Computed values

crystal	symmetry	case	functional	remark	result	experiment
tetragonal AgCsCl3	I4/mmm	C_i[0], 40-atom host supercell, chemical potentials taken from the elemental phases	DFT-HSE06	doubtful: it includes the strain energy of another functional's geometry	formation enthalpy 2.73 eV	-
orthorhombic Ti2HfGeO8	Immm	-	MACE-MPA-0 (machine-learned potential)	-	formation energy -2.93 eV per atom	-
Fe2HfF8	I-42m	(110) surface, 7.0 Å film	SOGGA	-	magnetic moment 0.73 μB/atom	-
orthorhombic Li3PTe4	Pmn21	-	DFT-PBEsol	doubtful	electron band mass 0.60 m0	-
Ga3Al2B10P15	P1	far pair	SOGGA	doubtful: the reference from which the result counts may be unsound	E_int of the pair (< 0 for attraction) -0.059 eV	-
tetragonal Mo3Ta2	I4/mmm	Re_Mo (14-fold site), substituted fraction x = 1/15	DFT-PBEsol	-	substitution energy E_sub -0.32 eV	-
rhombohedral ZnHg2MgS4 (11-20)	R3m	8.0 Å thin film	AM05	doubtful: it includes the strain energy of another functional's geometry	surface formation energy 0.34 J/m^2	-
rhombohedral Zn3HgCdTe5	R3m	-	Stillinger-Weber (force field)	-	B0 49 GPa	-
monoclinic V5MnB8	C2	-	SevenNet-0 (machine-learned potential)	-	arithmetic mean of the Voigt and Reuss shear moduli 102.0 GPa; Young's modulus (Voigt–Reuss–Hill average) 270.1 GPa; highest Γ-point phonon frequency of the simulation cell 794.1 cm⁻¹; E_mix (ref. Mn3B4 and V3B4, both Immm) -10.27 meV/atom; Poisson's ratio (Voigt–Reuss–Hill average) 0.324; speed of sound (longitudinal, polycrystalline) 8.356 km s⁻¹	-
cubic gallium monophosphide	-	Ca_Ga, substituted fraction x = 1/16	DFT-HSE06	-	calculated maximum gap around the Fermi energy 2.215 eV; calculated HOMO-LUMO gap 0.000 eV	undoped GaP (sphalerite, F-43m): band gap 2.24 eV (298 K)
monoclinic GaPd2Pt3	C2/m	-	DFT-HSE06	-	DOS within ~0.4 eV of EF 0.691 states/eV per atom	-
Ta	Im-3m	-	DFT-r2SCAN	-	DOS within ~0.4 eV of EF 1.260 states/eV per atom	-